At the RPBE level, an N dangling bond (backed by three Ga) near the interface of SiO2 on the polar faces of GaN (0.8 Å into the GaN from interface 2, the N face, (000-1), of GaN against SiO2, total charge 0, reaction: N• + H2 → N-H + H) (remark: one path at one site in one model; a higher saddle may be missing; not checked against measurements) shows an energy of the transition state relative to the neutral dangling bond alone and H2 in the gas of 0.98 eV.

According to LC-ωPBE, an N dangling bond (backed by two Si) near the interface of Si3N4 on the polar faces of Al0.25Ga0.75N (5.5 Å into the amorphous Si3N4 from interface 1, the metal face, (0001), of Al0.25Ga0.75N against Si3N4, total charge 0, reaction: N• + H2 → N-H + H) (remark: one path at one site in one model; an end point may not be fully relaxed; more than one step, with one saddle converged; not checked against measurements) has an energy of the transition state relative to the neutral dangling bond alone and H2 in the gas of 1.21 eV.

According to LC-ωPBE, a C dangling bond (backed by three Si) near the interface of Al2O3 on 4H-SiC(0001) (1.0 Å into the 4H-SiC from interface 2, the C face, (000-1), of 4H-SiC against Al2O3, total charge 0, reaction: among the atoms of C• + H2, a step that breaks C-H and Al-H and forms C-H, Al-H and Al-H) (remark: one path at one site in one model; a more direct path may be much lower; the dangling bond's spin starts on another atom; an end point may not be fully relaxed; more than one step, with one saddle converged; the same calculation in HSE06 missed its lab check) has an energy of the transition state relative to the neutral dangling bond alone and H2 in the gas of 1.60 eV.

According to RPBE, a threefold-coordinated N with a dangling bond (bonded to three Ga) near the HfO2/GaN(0001) interface (1.1 Å into the GaN from interface 2, the N face, (000-1), of GaN against HfO2, total charge 0, reaction: N• + H2 → N-H + H) (remark: one path at one site in one model; the released atom ends up bonded, not free; no saddle lies above both ends; not checked against measurements) has an energy of the transition state relative to the neutral dangling bond alone and H2 in the gas of 1.16 eV.

At the HISS level, a two-Si-backed N dangling-bond trap near Si3N4 on polar-face GaN (1.8 Å into the amorphous Si3N4 from interface 2, the N face, (000-1), of GaN against Si3N4, total charge 0, reaction: among the atoms of N• + H2, a step that breaks N-H and N-H and forms N-H) (remark: one path at one site in one model; a more direct path may be much lower; an end point may not be fully relaxed; more than one step, with one saddle converged; not checked against measurements) shows an energy of the transition state relative to the neutral dangling bond alone and H2 in the gas of 0.20 eV.

According to r²SCAN, the AsGaIn≡As• defect near the interface of Al2O3 on As-ended In0.5Ga0.5As(001) (1.4 Å into the In0.5Ga0.5As from interface 2, the lower As-terminated (001) face of In0.5Ga0.5As against Al2O3, total charge 0, reaction: As• + H2 → As-H + H) (remark: one path at one site in one model; a route with other bond changes is lower; the released atom ends up bonded, not free; a doubtful saddle; no saddle lies above both ends; not checked against measurements) has an energy of the transition state relative to the neutral dangling bond alone and H2 in the gas of 0.49 eV.